Calculated properties

formula & space group & system & functional & remark & result \\
\hline
HfZrO$_4$ & Pc & interstitial indium (In$_{\mathrm{i}}$) diffusion, an ordered alloy, path: the lowest for long-range travel along one line, charge +1 & r2SCAN meta-GGA & not checked against measurements & diffusion energy barrier 1.43 eV \\
TaN & P$\bar{6}$m2 & vacancy-assisted titanium migration, on the Ta sublattice, in a pair with one Ta vacancy & PBEsol on r2SCAN geometries & not checked against measurements; a lower path may be missing; activation energies built on it missed their lab check & migration energy in the (001) plane 3.63 eV; peak energy of the highest impurity–vacancy exchange step, measured from the most strongly bound impurity–vacancy pair 2.78 eV \\
InGaZnO4 & P2/m & B migration by the interstitial mechanism, with its cations ordered, path: the lowest for long-range travel along one line, charge +3 & HSE06 hybrid DFT & not checked against measurements & diffusion energy barrier 1.38 eV \\
Ti$_2$CN & I4$_1$/amd & vacancy-assisted ruthenium migration, atomically ordered alloy, impurity substituting for titanium and paired with a vacant titanium site & r2SCAN meta-GGA & not checked against measurements; activation energies built on it missed their lab check & barrier to long-range 3D migration 4.11 eV; peak energy of the highest impurity–vacancy exchange step, measured from the most strongly bound impurity–vacancy pair 4.09 eV \\
HfAl & Cmcm & Al vacancy & GGA-PBEsol & the same calculation in r2SCAN missed its lab check on diffusion in compounds; a lower path may exist & migration energy along the b axis 5.21 eV; activation energy for diffusion along b (formation + migration), stoichiometric crystal at 300 °C 7.44 eV \\
TiSi2 & Fddd & Mo migration by the interstitial mechanism, axes a < b < c & r2SCAN meta-GGA & not checked against measurements & barrier to long-range 3D migration 1.29 eV; solution energy at the highest saddle point, relative to bulk Mo 3.93 eV; energy of the true interstitial relative to the lowest-energy configuration, in which it occupies a host site 0.19 eV; direct interstitial hopping barrier (no intermediate substitutional configuration) 1.11 eV \\
missing aluminum atom on the L12 Al$_3$Lu(111) surface terminated by both aluminum and lutetium & - & bulk-truncated surface & RPBE & the same calculation in r2SCAN missed its lab check on pure metals' adatoms; this ideal face wouldn't be stable in equilibrium & migration energy E$_m$ 1.06 eV; diffusion activation energy Q = E$_f$ + E$_m$, stoichiometric crystal at 300 °C 1.74 eV; migration barrier counted from the lowest metastable state on its path 0.91 eV \\
diamond (C) & - & interstitial bromine (Br$_{\mathrm{i}}$) diffusion, path: the lowest for long-range travel, charge -1 & HSE06 hybrid DFT & depends on the cell's size & diffusion energy barrier 5.73 eV \\
α-Al$_2$O$_3$ & - & silicon–vacancy pair moving on the aluminum sublattice, path: the lowest for long-range travel within one plane, charge -2 & HSE06 hybrid DFT & not checked against measurements & diffusion energy barrier 2.35 eV; pressure derivative of the migration barrier, dE_m/dP 4.5 Å^3; biaxial strain sensitivity of the activation energy for migration, (001) plane, tension positive -81 meV/%; smallest signed change in migration barrier per unit tensile strain over all orientations, uniaxial stress along [100] -98 meV/%; maximum strain derivative of the migration barrier over orientations, uniaxial stress along [100] (tensile strain positive) 37 meV/% \\
V$_2$N & P$\bar{3}$1m & vacancy-assisted ruthenium migration, on the V sublattice, in a pair with one V vacancy & r2SCAN meta-GGA & not checked against measurements; a lower path may be missing; activation energies built on it missed their lab check & migration energy in the (001) plane 2.61 eV; upper bound on the migration barrier for three-dimensional diffusion 3.36 eV; peak energy of the highest impurity–vacancy exchange step, measured from the most strongly bound impurity–vacancy pair 2.53 eV \\
NiSi & Pnma & Ni_Si-V_Si pair & r2SCAN meta-GGA & this method missed its lab check on diffusion in compounds; its lowest form is Ni vacancy plus 2 × Ni on Si's site; uses lower magnetic states in which it wasn't relaxed & migration energy along the b axis 0.61 eV; activation energy for diffusion along b (formation + migration), stoichiometric crystal at 300 °C 3.91 eV; saddle-point energy relative to the unreconstructed defect, along b 0.55 eV \\
zinc-blende SiGe & F$\bar{4}$3m & interstitial potassium (K$_{\mathrm{i}}$) diffusion, an ordered alloy, path: the lowest for long-range travel, charge +1 & r2SCAN meta-GGA & not checked against measurements & diffusion energy barrier 1.47 eV \\
Al adatom on Al-terminated L12 Al3Sc(110) & - & unreconstructed, termination with the lowest surface energy & RPBE & the same calculation in r2SCAN missed its lab check on pure metals' adatoms & activation energy for migration along [001] 0.88 eV; Q$_∥$ (E$_f$ + E$_m$) for diffusion parallel to [001], stoichiometric crystal at 300 °C 1.06 eV; diffusion barrier E$_m$ perpendicular to [001] 0.65 eV; ΔE$_f$ + ΔE$_m$ for diffusive transport perpendicular to [001], stoichiometric crystal at 300 °C 0.83 eV \\
NiAl & Pm-3m & In migration by the vacancy mechanism, on Al's site, paired with a vacancy of Al & PBEsol on r2SCAN geometries & not checked against measurements; an upper bound; activation energies built on it missed their lab check & barrier to long-range 3D migration 2.18 eV; peak energy of the highest impurity–vacancy exchange step, measured from the most strongly bound impurity–vacancy pair 1.69 eV \\
TaC & Fm$\bar{3}$m & vacancy-assisted copper migration, on the Ta sublattice, in a pair with one Ta vacancy & HSE06 on r2SCAN geometries & not checked against measurements; a hybrid on so coarse a k-mesh is unreliable in a metal; activation energies built on it missed their lab check & barrier to long-range 3D migration 4.28 eV \\
the Ca vacancy on Ca-terminated C15 Al2Ca(111) & - & top atoms shifted to the lowest form found in the cut's own cell & GGA-PBEsol & the same calculation in r2SCAN missed its lab check on pure metals' adatoms; this form of the face wouldn't be stable in equilibrium & migration energy E$_m$ 0.52 eV; diffusion activation energy Q = E$_f$ + E$_m$, stoichiometric crystal at 300 °C 0.81 eV \\
iridium adatom on the (100) face of fcc iridium & - & bulk-truncated surface & GGA-PBEsol & the same calculation in r2SCAN missed its lab check & migration energy E$_m$ 0.69 eV; activation energy of diffusion, formation plus migration 1.66 eV \\
diffusion of the Ni self-interstitial along the coincidence interface of Si-terminated NiSi2(111) with Ta-terminated WC-type TaN(0001) & - & domain-matched at 7:12 surface unit cells, 10.9° twist, TaN carrying strains of -1% and -1% & RPBE & the same calculation in r2SCAN missed its lab check; an idealized interface; a path might leave an antisite behind & migration energy barrier in the [$\bar{1}$01] direction 1.36 eV; migration energy barrier in the [1$\bar{2}$1] direction 1.36 eV; lowest-direction migration energy relative to bulk -0.05 eV; migration barrier in the easiest direction minus the bulk's, plus the segregation energy -1.76 eV \\
Ti$_5$Si$_3$ & P6$_3$/mcm & Si_Ti-V_Ti pair & GGA-PBEsol & the same calculation in r2SCAN missed its lab check on diffusion in compounds; a lower path may exist & migration barrier perpendicular to the c axis 2.82 eV; sum of defect formation energy and basal-plane migration barrier, stoichiometric crystal at 300 °C 8.90 eV; migration energy in the basal plane, referenced to the lowest-energy metastable state on the migration path 2.75 eV; migration energy E$_m$ (∥ c) 1.73 eV; E$_a$ of diffusion along [001], formation energy included, stoichiometric material at 300 °C 7.81 eV \\
TaSi$_2$ & P6$_2$22 & interstitial cobalt (Co$_{\mathrm{i}}$) diffusion & RPBE on r2SCAN geometries & not checked against measurements & diffusion barrier along [100] 2.55 eV; barrier to long-range 3D migration 2.69 eV; solution energy at the highest saddle point, relative to bulk Co 3.65 eV \\
AlN & - & phosphorus–vacancy pair moving on the nitrogen sublattice, path: the lowest for long-range travel within one plane, charge +1 & HSE06 hybrid DFT & not checked against measurements & diffusion energy barrier 5.05 eV \\
CuAl & C2/m & Al_Cu-V_Cu pair, β = 125° & GGA-PBEsol & the same calculation in r2SCAN missed its lab check on diffusion in compounds; a lower path may exist; the path runs obliquely to this direction & migration energy E$_m$ (∥ c) 1.45 eV; E$_a$ of diffusion along [001], formation energy included, stoichiometric material at 300 °C 2.24 eV; c-direction migration barrier E$_m$ (reference: lowest metastable intermediate on the path) 1.36 eV \\
Al$_2$La & Fd$\bar{3}$m & Al_La-V_La pair & RPBE & the same calculation in r2SCAN missed its lab check on diffusion in compounds & diffusion energy barrier 1.33 eV; activation energy for diffusion (formation + migration), stoichiometric crystal at 300 °C 4.15 eV \\
WC & P$\bar{6}$m2 & vacancy-assisted nickel migration, on the C sublattice, in a pair with one C vacancy & RPBE on r2SCAN geometries & not checked against measurements; activation energies built on it missed their lab check & migration energy in the (001) plane 2.34 eV; upper bound on the migration barrier for three-dimensional diffusion 4.40 eV; peak energy of the highest impurity–vacancy exchange step, measured from the most strongly bound impurity–vacancy pair 0.14 eV \\
MoC & P$\bar{6}$m2 & vacancy-assisted copper migration, on the C sublattice, in a pair with one C vacancy & RPBE on r2SCAN geometries & not checked against measurements; activation energies built on it missed their lab check & migration energy in the (001) plane 1.74 eV; upper bound on the migration barrier for three-dimensional diffusion 4.29 eV; peak energy of the highest impurity–vacancy exchange step, measured from the most strongly bound impurity–vacancy pair 0.56 eV \\
vacant Hf site on the (001) surface of C49-phase HfSi$_2$ with mixed Hf/Si termination & - & bulk-truncated surface & GGA-PBEsol & the same calculation in r2SCAN missed its lab check on pure metals' adatoms; its lowest form is Si vacancy plus Si on Hf's site; a lower path may exist; this ideal face wouldn't be stable in equilibrium & activation energy for migration along [100] 2.13 eV; Q$_∥$ (E$_f$ + E$_m$) for diffusion parallel to [100], stoichiometric crystal at 300 °C 2.96 eV; hopping barrier along [100] measured from the deepest metastable state on the hop path 2.13 eV; saddle-point energy for hopping along [100], referenced to the unreconstructed defect 2.07 eV \\
wurtzite BeO & - & interstitial phosphorus (P$_{\mathrm{i}}$) diffusion, path: the lowest for long-range travel, charge -1 & HSE06 hybrid DFT & not checked against measurements & diffusion energy barrier 1.07 eV \\
Nb & Im-3m & W migration by the vacancy mechanism, path: the lowest for long-range travel, on Nb's site, paired with a vacancy of Nb & r2SCAN meta-GGA & an unconfirmed saddle & diffusion energy barrier 1.37 eV \\
Ta5N6 & P63/mcm & Cu migration by the interstitial mechanism & HSE06 on r2SCAN geometries & not checked against measurements; a hybrid on so coarse a k-mesh is unreliable in a metal & migration energy in the (001) plane 3.24 eV \\
MoSi$_2$ & I4/mmm & interstitial tungsten (W$_{\mathrm{i}}$) diffusion & optB86b-vdW on r2SCAN geometries & not checked against measurements & migration energy in the (001) plane 1.35 eV; barrier to long-range 3D migration 2.58 eV; energy of the true interstitial relative to the lowest-energy configuration, in which it occupies a host site 0.08 eV; direct interstitial hopping barrier (no intermediate substitutional configuration) 1.27 eV \\
diffusion of the interstitial O along the Σ3 (112)[1-10] symmetric tilt grain boundary in CsCl-type IrAl & - & - & r2SCAN meta-GGA & not checked against measurements & migration energy barrier in the [1$\bar{1}$0] direction 1.58 eV; migration energy barrier in the [11$\bar{1}$] direction 1.96 eV; lowest-direction migration energy relative to bulk 1.32 eV; migration barrier in the easiest direction minus the bulk's, plus the segregation energy -0.74 eV \\
rutile SnO2 & P42/mnm & Ti migration by the vacancy mechanism, path: the lowest for long-range travel along one line, on Sn's site, paired with a vacancy of Sn, charge -4 & GGA-PBEsol & not checked against measurements & diffusion energy barrier 3.03 eV; pressure derivative of the migration barrier, dE_m/dP -0.2 Å^3; biaxial strain sensitivity of the activation energy for migration, (001) plane, tension positive -37 meV/%; smallest signed change in migration barrier per unit tensile strain over all orientations, uniaxial stress along [100] -95 meV/%; maximum strain derivative of the migration barrier over orientations, uniaxial stress along [100] (tensile strain positive) 81 meV/% \\